[r²SCAN] PuO in R-3m, neutral Pu interstitial, 28-atom cell, Pu-rich (remark: doubtful): formation energy = 6.59 eV
[r²SCAN] hexagonal In3Ni3Mg2 in P6_3/mcm, no. 193, neutral Ni-on-Mg antisite (Ni_Mg), pure-element reservoirs, 32-atom supercell: formation energy = 0.56 eV